First-principles data

With DSH, we obtain for ordered Cs$_{0.5}$Rb$_{0.5}$PbCl$_{3}$ [Pmn2$_{1}$] a theoretical band gap of 5.42 eV.

Calculations on Zn4RhCu [I4/mmm] with PBEsol yield a theoretical band gap of 0.00 eV.

With revPBE0, we obtain for ScGaAlN3 [Imm2] (+0.75% uniaxial strain along [010]) a theoretical band gap of 3.70 eV.

With r2SCAN+SOC, we obtain for AuSnSb [P3m1] (1.5 GPa) a theoretical band gap of 0.00 eV.

With HISS, we obtain for ordered Pd$_{2}$Si$_{0.25}$Ge$_{0.75}$ [I4mm] a theoretical band gap of 0.00 eV.

With LDA, we obtain for OsO$_{2}$ [P4$_{2}$/mnm] (sheared by +5.4% between the [110] and [001] axes) a theoretical band gap of 0.00 eV.

Calculations on SnWPt$_{2}$S$_{4}$Se$_{4}$ [C2/m] with HSE06 yield a theoretical band gap of 0.00 eV.

With r²SCAN, we obtain for SnGe4Si [Imm2] a theoretical band gap of 0.21 eV.